Task: estimate the r2SCAN result for the 193Ir nuclear gamma resonance (NGR) spectrum of gold iridium sulfide (AuIrS2) in R-3m.
Answer: isomer shift (IS) at the Ir site relative to Ir metal -0.42 mm/s

Task: estimate the r2SCAN result for the 193Ir Mössbauer spectrum of IrCu7Zn4 in P-1.
Answer: isomer shift (IS) at the Ir site relative to Ir metal -0.29 mm/s

Task: estimate the r2SCAN result for the 193Ir Mössbauer spectrum of UIr3 in Pm-3m.
Answer: isomer shift (IS) at the Ir site relative to Ir metal 0.70 mm/s

Q: What does r2SCAN give for the 193Ir nuclear gamma resonance (NGR) spectrum of La-Ir-Zn-In compound La2IrZnIn in P21/m?
A: The isomer shift (IS) at the Ir site relative to Ir metal is 2.01 mm/s.

Q: What does r2SCAN give for the 193Ir Mössbauer spectrum of La2IrPt in P21/m?
A: The isomer shift (IS) at the Ir site relative to Ir metal is 2.43 mm/s.

Q: What does r2SCAN give for the 193Ir nuclear gamma resonance (NGR) spectrum of manganese iridium silicide (Mn2IrSi) in I-4m2?
A: The isomer shift (IS) at the Ir site relative to Ir metal is 0.21 mm/s.

Q: What does r2SCAN give for the 193Ir nuclear gamma resonance (NGR) spectrum of barium iridium silver germanide (BaIrAgGe) in P4/nmm?
A: The isomer shift (IS) at the Ir site relative to Ir metal is -0.45 mm/s.

Task: estimate the r2SCAN result for the 193Ir Mössbauer spectrum of Ti2IrPd in P4/mmm.
Answer: isomer shift (IS) at the Ir site relative to Ir metal 1.46 mm/s